[rVV10] L12 TiPd3, (001) biaxial strain, ε = +1%: computed E_gap = 0.0 eV
[EAM (force field)] TaNi5 intermetallic [Cmmm], (001) biaxial strain, ε = -0.75%: volume per atom = 11 Å³ per atom
[r²SCAN] Sr4Mn4Sn3Ge (strontium manganese tin germanide) [I4mm] (remark: not the ground state; doubtful): enthalpy of formation = -0.5 eV atom⁻¹
[vdW-DF3-opt2] ZrNi2As2 (zirconium nickel arsenide) [P-3m1]: DOS within ~0.2 eV of EF = 0.644 states/eV per atom